| compound | system | method | remark | result |
|---|---|---|---|---|
| (101) surface of α-cristobalite SiO2 with a single-silanol density of 4.9 nm⁻² | O atom (in C3H9O3Si; bonded to 2 O) of the adsorbed product of the step O-SiMe3* + O3 → O-SiMe2(CH2-OOOH)* (earlier: SiMe3(NMe2) binds at O-H and loses NMe2 as HNMe2), surface concentration Γ = 0.61 nm⁻² | r2SCAN ΔSCF on r2SCAN+rVV10 geometries | its lab check passed, but had no case like this; the product may have lower forms | initial-state component of the O 1s binding energy shift with respect to the substrate line 3.06 eV |
| pristine (-111) facet of m-HfO2 | surface O atom (bonded to O and 3 Hf; 2.2 Å below the adsorbate-free surface's top heavy atom) beside reacted F2 (split into 2 × F (on Hf)), surface concentration Γ = 0.76 nm⁻² | r2SCAN ΔSCF on r2SCAN+rVV10 geometries | its lab check passed, but had no case like this; other products may be lower | initial-state component of the O 1s binding energy shift with respect to the substrate line 2.19 eV |
| a-Al2O3 (7.2 OH/nm²) | O atom (bonded to H and C; donating an H bond to O) of intact adsorbed HCOOH, surface concentration Γ = 0.90 nm⁻² | r2SCAN ΔSCF on r2SCAN+rVV10 geometries | one small patch, and a learned potential made the glass; the surface is metastable, as it has a lower form; at best metastable, as a reacted form is lower | initial-state component of the O 1s binding energy shift with respect to the substrate line 2.72 eV |
| bare non-crystalline InGaZnO4 | O atom (bonded to Mo) of intact adsorbed MoO2Cl2, surface concentration Γ = 0.86 nm⁻² | r2SCAN ΔSCF on r2SCAN+rVV10 geometries | not checked against measurements; one small patch, and a learned potential made the glass; partly dissociated, with a bond stretched by over 18%; at best metastable, as a reacted form is lower | O 1s initial-state shift vs. Mo-bound O in MoO2Cl2(g) 0.38 eV |